{"formula": "GeSi8C", "sg": "R3m", "case": "(11-20) surface, 5.6 Å film", "xc": "HSE06", "remark": "doubtful: it includes the strain energy of another functional's geometry", "surface energy γ [J/m²]": 1.16}
{"formula": "Hf5Ru4In", "sg": "No. 123", "case": "(110) surface, 4.5 Å thick", "xc": "r2SCAN", "surface energy γ [J/m²]": 1.98}
{"formula": "UAuSn", "sg": "No. 194", "case": "(11-20) surface, 10.0 Å thick", "xc": "r2SCAN", "surface energy γ [J/m²]": 0.87}
{"formula": "Y2Ni3B6", "sg": "Cmmm", "case": "(010) surface, 12.9 Å film", "xc": "SevenNet-l3i5 (machine-learned potential)", "surface energy γ [J/m²]": 2.56}
{"formula": "Mg3Y3PtSi2", "sg": "No. 189", "case": "(10-10) surface, 18.6 Å thick", "xc": "SCAN+rVV10", "remark": "doubtful: it includes the strain energy of another functional's geometry", "surface energy γ [J/m²]": 1.50}
{"formula": "CoNi5", "sg": "No. 123", "case": "(110) surface, 5.2 Å thick", "xc": "HSE06", "remark": "doubtful: it includes the strain energy of another functional's geometry", "surface energy γ [J/m²]": 1.45}
{"formula": "Cr5Al", "sg": "No. 123", "case": "(110) surface, 4.1 Å thick", "xc": "MACE-MPA-0 (machine-learned potential)", "surface energy γ [J/m²]": 2.31}
{"formula": "CaIrIn4", "sg": "No. 51", "case": "(001) surface, 14.9 Å thick", "xc": "HSE06", "remark": "doubtful: it includes the strain energy of another functional's geometry", "surface energy γ [J/m²]": 0.96}
{"formula": "YGa3", "sg": "No. 166", "case": "(10-11) surface, 10.4 Å thick", "xc": "WC", "remark": "doubtful: it includes the strain energy of another functional's geometry", "surface energy γ [J/m²]": 1.05}
{"formula": "Au5Ag", "sg": "No. 189", "case": "(10-10) surface, 8.6 Å thick", "xc": "PBEsol", "surface energy γ [J/m²]": 1.23}
{"formula": "manganese gallate", "sg": "No. 12", "case": "(010) surface, 6.0 Å thick", "xc": "PBEsol", "remark": "not the ground state", "surface energy γ [J/m²]": 0.91}
{"formula": "Mo2P3As", "sg": "No. 8", "case": "(010) surface, 6.3 Å thick", "xc": "BEEF-vdW", "remark": "doubtful: it includes the strain energy of another functional's geometry", "surface energy γ [J/m²]": 2.17}
{"formula": "KTlS", "sg": "No. 11", "case": "(100) surface, 5.6 Å thick", "xc": "SevenNet-0 (machine-learned potential)", "surface energy γ [J/m²]": 0.09}
{"formula": "Ti2TaSi6", "sg": "No. 21", "case": "(001) surface, 6.5 Å thick", "xc": "optB86b-vdW", "remark": "doubtful: it includes the strain energy of another functional's geometry", "surface energy γ [J/m²]": 2.27}
{"formula": "CoNi2Sn4", "sg": "No. 12", "case": "(110) surface, 3.8 Å thick", "xc": "WC", "remark": "doubtful: it includes the strain energy of another functional's geometry", "surface energy γ [J/m²]": 1.40}
{"formula": "V7Co6", "sg": "No. 166", "case": "(10-11) surface, 4.0 Å thick", "xc": "r2SCAN", "surface energy γ [J/m²]": 3.22}